Simulation summary

tetragonal TiNbRu2 (space group P4/mmm, No. 123), shear strain of +1.2% between the [100] and [001] directions / PBEsol / near-Fermi-level density of states (DOS, window half-width ≈ 0.2 eV): 1.023 states/eV per atom / mean Fermi speed: 3.232 10⁵ m/s / strain-induced change in total energy: 0.604 meV per atom / shear stress: 1.063 GPa
tetragonal Mg2LiNi (space group P4/mmm, No. 123) / WC / near-Fermi-level density of states (DOS, window half-width ≈ 0.2 eV): 0.584 states/eV per atom
tetragonal CaIr2SiSn (space group I4mm, No. 107) / r2SCAN / near-Fermi-level density of states (DOS, window half-width ≈ 0.2 eV): 0.271 states/eV per atom
tetragonal Sc3Co2Ga (space group P4/mmm, No. 123) / PBEsol+SOC / near-Fermi-level density of states (DOS, window half-width ≈ 0.2 eV): 0.517 states/eV per atom / maximum site-projected spin moment: 0.512 Bohr magnetons / highest atom-resolved orbital moment mL in absolute value: 0.027 Bohr magnetons
orthorhombic Cr4N (space group Cmmm, No. 65), under an applied pressure of 5 GPa / LDA / near-Fermi-level density of states (DOS, window half-width ≈ 0.2 eV): 1.092 states/eV per atom
trigonal La3In2Ga (space group P-3m1, No. 164), +1.5% uniaxial deformation along [11-20], cell otherwise fixed / r2SCAN+D3(BJ) / near-Fermi-level density of states (DOS, window half-width ≈ 0.2 eV): 0.489 states/eV per atom / strain-induced change in total energy: 1.954 meV per atom / uniaxial tensile stress (negative in compression): 1.395 GPa
WMoO4 (space group Imm2) / SCAN+rVV10 / near-Fermi-level density of states (DOS, window half-width ≈ 0.2 eV): 0.431 states/eV per atom
SrZn2MgGa (space group I4mm) / r2SCAN / near-Fermi-level density of states (DOS, window half-width ≈ 0.2 eV): 0.443 states/eV per atom / free-carrier plasma energy averaged over all directions: 5.430 eV / ħω_p,ab: 5.383 eV / ħω_p,c: 5.524 eV / direction-averaged ρλ: 13.23 10⁻¹⁶ Ω m² / in-plane ρλ product: 12.83 10⁻¹⁶ Ω m²
monoclinic Au3CuAg2 (space group C2/m, No. 12), +3% uniaxial deformation along [010], cell otherwise fixed / MGGAC / near-Fermi-level density of states (DOS, window half-width ≈ 0.2 eV): 0.270 states/eV per atom
orthorhombic VMoSi (space group Ima2, No. 46) / PBEsol / near-Fermi-level density of states (DOS, window half-width ≈ 0.2 eV): 0.929 states/eV per atom / VRH shear modulus G: 119.6 GPa / Young's modulus (Voigt–Reuss–Hill average): 305.8 GPa / free-carrier plasma energy averaged over all directions: 3.829 eV / direction-averaged ρλ: 10.48 10⁻¹⁶ Ω m² / VRH Poisson's ratio: 0.278
PdInSn (space group Ima2) / r2SCAN+rVV10 / near-Fermi-level density of states (DOS, window half-width ≈ 0.2 eV): 0.328 states/eV per atom
cubic Hf3ZrC (space group Pm-3m, No. 221) / PBEsol (remark: doubtful) / near-Fermi-level density of states (DOS, window half-width ≈ 0.2 eV): 1.233 states/eV per atom
trigonal Y2Pt3PdGa2 (space group P3m1, No. 156) / r2SCAN / near-Fermi-level density of states (DOS, window half-width ≈ 0.2 eV): 0.488 states/eV per atom
MgSc3O (space group Pm-3m) / HSE12 / near-Fermi-level density of states (DOS, window half-width ≈ 0.2 eV): 0.396 states/eV per atom / VRH shear modulus G: 72.93 GPa / Young's modulus (Voigt–Reuss–Hill average): 173.4 GPa / elastic stiffness constant C11: 166.8 GPa / elastic stiffness constant C12: 55.88 GPa / elastic stiffness constant C44: 87.59 GPa
tetragonal TiPd5Sb (space group P4/mmm, No. 123) / SG4 / near-Fermi-level density of states (DOS, window half-width ≈ 0.2 eV): 0.587 states/eV per atom
Ti5MoAu2 (space group P-4m2) / mBEEF / near-Fermi-level density of states (DOS, window half-width ≈ 0.2 eV): 0.734 states/eV per atom